Compound & Space group & System & Theory & Remark & Result \\
\hline
WRhAl & P3₁12 & - & HSE06 hybrid DFT & - & calculated electronic band gap 0.0 eV \\
BaMgN₁₂ & F222 & - & PBEsol+D3 & - & ΔHf -0.3 eV atom⁻¹ \\
Ga2S3 & I41md & - & r2SCAN meta-GGA & doubtful: two programs disagree under PBEsol & lattice thermal conductivity (κxx + κyy + κzz)/3 at 300 K 5.846 W/m-K; basal-plane (⊥ c) lattice thermal conductivity at T = 300 K 6.110 W/m-K; κL,c(300 K) 5.319 W/m-K; direction-averaged lattice contribution to the thermal conductivity at 300 K with every element isotopically pure 5.896 W/m-K \\
KRb₂TeF & P4/mmm & - & DFT (PBEsol) & - & ΔHf -1.7 eV atom⁻¹ \\
RbLi₂ScP₂ & P3̄m1 & - & DFT (PBEsol) & - & min. optical phonon freq. at Γ (imag. as negative) 65.78 1/cm \\
Sr₂Ru₄Si₂AsP & Amm2 & - & AM05 & - & V/N 18 Å³/atom \\
WSn₂ & I4/mcm & - & DFT (PBEsol) & - & Hill-averaged Poisson ratio 0.242; vL (polycrystal) 4.728 km/s; shear sound speed (polycrystalline) 2.758 km/s; ΘD (elastic) 333.2 K \\
CuGe₂P₃ & Imm2 & in the unit cell of CuGe₂As₃ & HSE06 hybrid DFT & - & D(E) averaged from about 0.2 eV below to about 0.2 eV above EF 0.035 states/eV per atom \\
Ca₂CO₄ & Pnma & - & r2SCAN meta-GGA & - & density 3.047 g/cm³; mean nearest-neighbor separation 1.650 angstrom; unit-cell edge length a 10.70 angstrom; unit-cell parameter b 6.760 angstrom; lattice parameter c 4.704 angstrom; mean bond length between the C site and its 4 nearest neighbours 1.410 angstrom \\
indium monosulfide & Pnnm & +0.5% (001) biaxial strain & r2SCAN meta-GGA & - & elastic strain energy 0.335 meV per atom; average in-plane normal stress (+ tensile, − compressive) 0.426 GPa \\
LiTaPtHg & F4̄3m & - & r2SCAN meta-GGA & - & V/N 16 Å³/atom \\
MgGaP & P4/nmm & - & r2SCAN meta-GGA & - & V/N 19 Å³/atom \\
lead diselenide & Pa3̄ & +2.4% biaxial (111) strain at constant perpendicular cell length & GFN1-xTB (tight binding) & - & min. optical phonon freq. at Γ (imag. as negative) 38.89 1/cm \\
Ba₂LaTaSe₆ & R3̄ & - & HSE06 hybrid DFT & - & calculated electronic band gap 1.4 eV \\
HfZrS₂Se₂ & Cm & uniaxial [010] strain of +3%, laterally clamped & rVV10 & - & min. optical phonon freq. at Γ (imag. as negative) 55.73 1/cm \\
SiWO₅ & Amm2 & - & PET-OMat-S (machine-learned potential) & - & V/N 12 Å³/atom \\